Simulation summary

Calculations on monoclinic NbS4Y (P2/c, #13) with HSE06 yield a theoretical direct gap E_g,dir of 1.756 eV.
Calculations on orthorhombic ordered GaP0.4Sb0.6 (Imm2, #44) with PBEsol yield a lowest zone-center optical phonon frequency (negative if imaginary) of 48.06 cm^-1, an orientation-averaged phonon thermal conductivity at 300 K of 15.83 W/(m·K) and an average lattice thermal conductivity of the isotopically pure crystal at 300 K of 16.18 W/(m·K).
With PET-OMAD-S (machine-learned potential), we obtain for tetragonal Ag4MgP2 (P4_2/mnm, #136) a stiffness matrix element C44 of 20.77 GPa, a polycrystalline Poisson's ratio ν (Hill average) of 0.372, an aggregate compressional wave velocity V_P of 4.122 km s⁻¹, a transverse elastic wave velocity in the polycrystal of 1.861 km s⁻¹ and a Debye temperature from elastic constants of 239.2 K.
Calculations on trigonal CsI3Na2 (P-3m1, #164) with HSE06 yield a theoretical direct gap E_g,dir of 4.449 eV.